Calculated properties

We ran PBEsol on Cs2Ni3S4 (space group Fmmm, No. 69) and found that its shear modulus (Hill average) is 8.44 GPa, its Young's modulus (Hill average) is 22.66 GPa, its Poisson's ratio (Hill average) is 0.342, its longitudinal speed of sound in a polycrystal is 2.803 km/s, its transverse speed of sound in a polycrystal is 1.373 km/s and its elastic Debye temperature is 160.3 K.